Computed values

compound & theory & remark & result \\
\hline
amorphous Si68B22Al10 oxide & r2SCAN with HSE06's shift & a learned potential made the glass & computed Tauc gap energy ET 7.589 eV; refractive index (633 nm) 1.482 \\
a-Sb50S50 & r2SCAN+rVV10 & a learned potential made the glass; this method failed its lab check; its conductivities tend to be low & κAF(600 K) 0.190 W/(m·K) \\
a-Si46N34C20 (density 2.736 g/cm³) & r2SCAN+rVV10 & a learned potential made the glass; the glass is under strong stress & harmonic specific heat at 100 K 0.162 kJ/(kg K); harmonic specific heat at 150 K 0.328 kJ/(kg K); harmonic specific heat at 200 K 0.485 kJ/(kg K); harmonic specific heat at 250 K 0.621 kJ/(kg K); harmonic specific heat at 300 K 0.732 kJ/(kg K); harmonic specific heat at 400 K 0.892 kJ/(kg K) \\
a-B48C37H15 (density 2.484 g/cm³) & r2SCAN+rVV10 & a learned potential made the glass; the glass is under strong stress & Cahill minimum lattice thermal conductivity at 300 K 2.0 W/(m·K); Cahill-Pohl minimum thermal conductivity at high temperature 4.5 W/(m·K); P-wave velocity VP 13.0 km/s; transverse sound velocity 7.64 km/s \\